First-principles data

| crystal | system | method | remark | ΔE of ligand uptake [eV] |
|---|---|---|---|---|
| bare alpha-Al2O3(0001) | reaction AlCl3* + CO(g) → AlCl3(CO)* at a top Al atom (originally bonded to 3 O), surface unit cell of 1.37 nm² | r²SCAN+rVV10 | not checked against measurements; a state may be metastable | 2.21 |